Simulation summary

Formula; Symmetry; Functional; Remark; Magnetic moment [μB/atom]
Tl₂MoO₆; I4₁/a; DFT-r2SCAN; -; 0.00
NbPt3Si; I4/mmm; DFT-r2SCAN; -; 0.00
AlTiTaN₄; P2/m; DFT-r2SCAN; -; 0.00
Rb₈Sr₆Lu₆SnTe₇O₄₂; P1̄; DFT-r2SCAN; -; 0.00
Zr₃Ni₄Bi₄; P4̄3m; DFT-r2SCAN; -; 0.00
Mo₇C₂; Cmcm; DFT-r2SCAN; -; 0.00
Cu2Au4O3; P-4m2; DFT-r2SCAN; -; 0.00
Ti₇B₁₀C₂; Immm; DFT-r2SCAN; -; 0.00
MoO₂F₂; P6₃; r²SCAN+rVV10; -; 0.00
ZnNi3O4; P-3m1; r²SCAN+U; -; 0.03
Cu6Sn; C2/m; DFT-r2SCAN; -; 0.00
Sr₂Zn₂SiN₄; I4̄2m; DFT-r2SCAN; -; 0.00
BiCrBPTe₆; P1̄; r²SCAN+rVV10; the magnetic order is undecided; 0.30
WNi₃P₅; P2₁/m; r²SCAN+rVV10; -; 0.00
Cr₂NiIn; C2/m; DFT-r2SCAN; -; 0.01
PtGeO3; P21/c; DFT-r2SCAN; -; 0.00